r²SCAN run on CdZn3S4 (R3m), (11-20) surface, 3.9 Å film finished: surface energy per unit area = 0.38 J/m^2
PBEsol run on (010)-oriented Cr4Fe surface (C2/m), 8.0 Å slab finished: surface energy per unit area = 3.43 J/m^2